At the HSE06 hybrid DFT level, barium magnesium sulfide (Ba2MgS3) in P-3m1 shows a cell volume per atom of 27.2 Å³ per atom.